Simulation summary

At the r2SCAN level, Va_{Sr}^{0} in SrAg2V4O12 [P4/nbm, #125] (Sr-rich chemical potentials) shows a unrelaxed formation energy of 10.98 eV. At the r2SCAN level, v_{Pd}^{0} in SrPd [Cmcm, #63] (Pd-rich chemical potentials) shows a unrelaxed formation energy of 1.19 eV and a change of net moment of 0.0 μB.